At the PBEsol on HSE06 geometries level, the (Va_O + Si_Hf) complex in hafnon (HfSiO4) (charge -1, spin 1/2, about C1 symmetry, nucleus: O with 1 Si at 1.61 Å and 1 Hf at 2.02 Å, 2.54 Å from the atom with the most spin) shows an isotropic ¹⁷O hyperfine coupling a of -19.4 MHz, an axial ¹⁷O hyperfine coupling b (A∥ = a + 2b) of -5.32 MHz, a quadrupole coupling eQVzz/h of ¹⁷O of -2.97 MHz and a net spin on the atom (in its Voronoi cell) of 0.042 electrons. According to harmonic transition-state theory on optB88-vdW//rev-vdW-DF2, the H-transfer step from adsorbed SiHF to the Pt(111) surface, SiHF* → SiF* + H* (remark: the same calculation in rev-vdW-DF2 missed its lab check on barriers; the saddle is mainly another motion than the bond's breaking) has a log10 of the forward rate constant in s⁻¹ (200 °C) of 11.6, a log10 of the forward rate constant in s⁻¹ (300 °C) of 11.8, a log10 of the forward rate constant in s⁻¹ (400 °C) of 11.9 and a log10 of the backward rate constant in s⁻¹ (300 °C, per site at unit coverages) of 5.1.